Simulation summary

Si (Fd-3m), ordered alloy with germanium at a site fraction x = 1/2 on the silicon sublattice, cell formula SiGe, SG F-43m, charge 0, shear plane (111), shear direction [11-2], other σij = 0
functional: DFT-r2SCAN
remark: not checked against measurements; earlier instabilities weren't tested
τ_ideal (true shear stress, first peak): 8.03 GPa
critical engineering shear strain at the stress peak: 31.5 %
relative change in ideal shear strength τ_max vs. the pure host: -15.1 %

AlN (P63mc), ordered alloy with Ca on 1 of 8 Al sites, wurtzite structure, neutral Al7CaN8 cell of symmetry Cm, in shear on (10-10) along [-12-10], other stresses relaxed
functional: DFT-PBEsol
remark: not checked against measurements; the structure may change to another form before the highest stress; the cell distorts with no load, and only one orientation of that was followed; earlier instabilities weren't tested
τ_ideal (true shear stress, first peak): 10.1 GPa
critical engineering shear strain at the stress peak: 21 %
relative change in ideal shear strength τ_max vs. the pure host: -39.7 %

hexagonal CSi (P63mc), 4H, (10-10)[0001] shear, all other stress components relaxed
functional: HSE06 on r²SCAN geometries
remark: the same calculation in r2SCAN missed its lab check
ideal shear strength τ_max (estimated at the strain where the r2SCAN stress peaks): 38.9 GPa

hexagonal Ru (P63/mmc), sheared along [0001] on (10-10), cell otherwise free to relax
functional: RPBE
remark: the same calculation in r2SCAN missed its lab check
τ_ideal (true shear stress, first peak): 16.9 GPa

hexagonal OZn (P63mc), wurtzite, (10-10)[0001] shear, all other stress components relaxed
functional: DFT-r2SCAN
remark: this method missed its lab check; in r2SCAN an instability sets in before the peak
τ_ideal (true shear stress, first peak): 11.5 GPa
normalized ideal shear strength τ_max/G: 0.294

cubic InP (F-43m), sheared along [11-2] on (111), cell otherwise free to relax
functional: DFT-r2SCAN
remark: this method missed its lab check
τ_ideal (true shear stress, first peak): 4.73 GPa
normalized ideal shear strength τ_max/G: 0.176

GaAs (F-43m), in shear on (110) along [001], other stresses relaxed
functional: RPBE
remark: the same calculation in r2SCAN missed its lab check
τ_ideal (true shear stress, first peak): 10.5 GPa

GaN (P63mc), ordered alloy with aluminum at a site fraction x = 1/4 on the gallium sublattice, wurtzite-derived Ga3AlN4 cell in P3m1, no net charge, (0001) planes fully occupied by aluminum, shear loading along [-12-10] on (10-10), relaxed so that only the applied shear stress remains
functional: DFT-r2SCAN
remark: not checked against measurements; earlier instabilities weren't tested
τ_ideal (true shear stress, first peak): 20.7 GPa
critical engineering shear strain at the stress peak: 28 %
relative change in ideal shear strength τ_max vs. the pure host: 0.0 %

hexagonal NTa (P-6m2), WC prototype, fully relaxed shear in the (0001)[1-100] slip system
functional: RPBE
remark: the same calculation in r2SCAN missed its lab check
τ_ideal (true shear stress, first peak): 24.8 GPa

RhAl (Pm-3m), in shear on (112) along [-1-11], other stresses relaxed
functional: DFT-PBEsol
remark: the same calculation in r2SCAN missed its lab check
τ_ideal (true shear stress, first peak): 13.4 GPa

W (Im-3m), in shear on (112) along [-1-11], other stresses relaxed
functional: DFT-r2SCAN
remark: this method missed its lab check
τ_ideal (true shear stress, first peak): 19.0 GPa
normalized ideal shear strength τ_max/G: 0.110

cubic MgO (Fm-3m), sheared along [1-10] on (110), cell otherwise free to relax
functional: DFT-PBEsol
remark: the same calculation in r2SCAN missed its lab check; in r2SCAN an instability sets in before the peak
τ_ideal (true shear stress, first peak): 15.0 GPa

C (Fd-3m), in shear on (001) along [100], other stresses relaxed
functional: RPBE
remark: the same calculation in r2SCAN missed its lab check; in r2SCAN an instability sets in before the peak
τ_ideal (true shear stress, first peak): 123.1 GPa

trigonal O2Si (P3121), α-quartz phase, sheared on the (11-20) plane in the [0001] direction, remaining stresses relaxed to zero
functional: RPBE
remark: the same calculation in r2SCAN missed its lab check; the functionals may not fail in the same way; the indices depend on the axes' setting, which may be turned 180° about c from the usual one; the crystal gives way abruptly
τ_ideal (true shear stress, first peak): 18.1 GPa

cubic Cu (Fm-3m), sheared along [001] on (110), cell otherwise free to relax
functional: DFT-r2SCAN
remark: this method missed its lab check; in r2SCAN an instability sets in before the peak
τ_ideal (true shear stress, first peak): 16.4 GPa
normalized ideal shear strength τ_max/G: 0.178

Ge (Fd-3m), in shear on (001) along [110], other stresses relaxed
functional: HSE06 on r²SCAN geometries
remark: the same calculation in r2SCAN missed its lab check; a rough estimate, from a coarse k-mesh
ideal shear strength τ_max (estimated at the strain where the r2SCAN stress peaks): 12.9 GPa

rhombohedral Al2O3 (R-3c), corundum structure, (11-20)[1-100] shear, all other stress components relaxed
functional: RPBE
remark: the same calculation in r2SCAN missed its lab check; in r2SCAN an instability sets in before the peak
τ_ideal (true shear stress, first peak): 15.7 GPa

Ir (Fm-3m), in shear on (111) along [-1-12], other stresses relaxed
functional: DFT-PBEsol
remark: the same calculation in r2SCAN missed its lab check; in r2SCAN an instability sets in before the peak
τ_ideal (true shear stress, first peak): 30.8 GPa

HfN (Fm-3m), in shear on (001) along [110], other stresses relaxed
functional: RPBE
remark: the same calculation in r2SCAN missed its lab check
τ_ideal (true shear stress, first peak): 26.7 GPa

cubic NTi (Fm-3m), (110)[1-10] shear at a constant hydrostatic pressure of 8 GPa, other stress components relaxed, stress and strain relative to the hydrostatic state
functional: DFT-PBEsol
remark: not checked against measurements; in r2SCAN an instability sets in before the peak
τ_ideal (true shear stress, first peak): 37.7 GPa
critical engineering shear strain at the stress peak: 21 %

La2O3 (P-3m1), A-type structure, in shear on (0001) along [-12-10], other stresses relaxed
functional: DFT-r2SCAN
remark: this method missed its lab check; another distortion may set in much earlier; the structure may change to another form before the highest stress; the functionals may not fail in the same way; the indices depend on the axes' setting, which may be turned 180° about c from the usual one
τ_ideal (true shear stress, first peak): 5.61 GPa
normalized ideal shear strength τ_max/G: 0.141

BN (F-43m), in shear on (111) along [11-2], other stresses relaxed
functional: DFT-PBEsol
remark: the same calculation in r2SCAN missed its lab check
τ_ideal (true shear stress, first peak): 67.7 GPa

tetragonal BaO3Ti (P4mm), tetragonal perovskite structure, in shear on (010) along [100], other stresses relaxed
functional: HSE06 on r²SCAN geometries
remark: the same calculation in r2SCAN missed its lab check; in r2SCAN the structure is unstable, or nearly so, even before it's strained; earlier instabilities weren't tested
ideal shear strength τ_max (estimated at the strain where the r2SCAN stress peaks): 24.5 GPa

cubic Ta (Im-3m), sheared along [1-11] on (110), cell otherwise free to relax
functional: DFT-PBEsol
remark: the same calculation in r2SCAN missed its lab check
τ_ideal (true shear stress, first peak): 8.10 GPa

Ga2O3 (C2/m), β-gallia-type structure, axes b < c < a, β = 104°, in shear on (100) along [001], other stresses relaxed
functional: DFT-PBEsol
remark: the same calculation in r2SCAN missed its lab check; the crystal gives way abruptly
τ_ideal (true shear stress, first peak): 15.0 GPa

cubic Nb (Im-3m), sheared along [100] on (001), cell otherwise free to relax
functional: DFT-PBEsol
remark: the same calculation in r2SCAN missed its lab check; the crystal gives way abruptly
τ_ideal (true shear stress, first peak): 14.3 GPa

rhombohedral LiNbO3 (R3c), LiNbO3 prototype, fully relaxed shear in the (11-20)[1-100] slip system
functional: DFT-r2SCAN
remark: this method missed its lab check
τ_ideal (true shear stress, first peak): 9.11 GPa
normalized ideal shear strength τ_max/G: 0.128

HfO2 (P21/c), baddeleyite structure, axes a < b < c, β = 100°, in shear on (101) along [010], other stresses relaxed
functional: HSE06 on r²SCAN geometries
remark: the same calculation in r2SCAN missed its lab check
ideal shear strength τ_max (estimated at the strain where the r2SCAN stress peaks): 12.1 GPa

LiTaO3 (R3c), LiNbO3-type structure, in shear on (0001) along [-1100], other stresses relaxed
functional: DFT-PBEsol
remark: the same calculation in r2SCAN missed its lab check; the functionals may not fail in the same way; in r2SCAN an instability sets in before the peak
τ_ideal (true shear stress, first peak): 12.9 GPa

TiSi2 (Fddd), C54 structure, axes b < a < c, in shear on (001) along [100], other stresses relaxed
functional: DFT-PBEsol
remark: the same calculation in r2SCAN missed its lab check
τ_ideal (true shear stress, first peak): 15.4 GPa

cubic Rh (Fm-3m), sheared along [-1-12] on (111), cell otherwise free to relax
functional: DFT-r2SCAN
remark: this method missed its lab check
τ_ideal (true shear stress, first peak): 20.8 GPa
normalized ideal shear strength τ_max/G: 0.144

ZrO2 (P42/nmc), tetragonal structure, in shear on (010) along [100], other stresses relaxed
functional: HSE06 on r²SCAN geometries
remark: the same calculation in r2SCAN missed its lab check; in r2SCAN an instability sets in before the peak
ideal shear strength τ_max (estimated at the strain where the r2SCAN stress peaks): 23.6 GPa